Computed values

r2SCAN run on amorphous InGaZnO₄, In atom (bonded to 5 O; 2.52 Å from the defect) at an O vacancy holding one H (charge +1; as H on metal; the missing O was bonded to 3 In and 1 Zn; nearest metals Zn at 2.1 Å, In at 2.1 Å, In at 2.6 Å, In at 2.8 Å and Ga at 3.0 Å) (remark: not checked against measurements; a learned potential made the glass; the structure isn't a minimum in HSE06; without the cell's charged background, about 0.2 eV higher per unit of positive charge; with the core hole its sign may differ) finished: initial-state In 1s binding-energy shift (relative to its element's mean in the defect-free film) = 0.45 eV, initial-state In 1s binding-energy shift (relative to the same atom without the defect) = 0.45 eV
HSE06-D3(BJ)//r2SCAN+rVV10 run on amorphous SiO2 with 4.1 OH per nm², reaction [C2H3O2]* + WF6 → F* + [C2H3O2]WF5 at a full inhibitor layer of acetic acid (bound by AcOH + OH* → C2H3O2* + H2O; 3.4 per nm²), less one molecule per cell,, 1.45 nm² cell (remark: not checked against measurements; an unconfirmed saddle; one patch of a glass that a learned potential made; the slab has a lower form) finished: transition-state energy (relative to the separated reactants) = 0.47 eV, activation barrier (from the adsorbed state) = 0.89 eV
rev-vdW-DF2 run on the reaction Ru(cymene)(chd)* → Ru(cyclo[CH2CHCHCHCHCH])(cymene)* + H* on Ru(10-15), chd: 1,3-cyclohexadiene, cymene: p-cymene (remark: this method missed its lab check) finished: activation barrier from the adsorbed reactant = 0.08 eV, energy of the transition state relative to the gas-phase reactant = -5.59 eV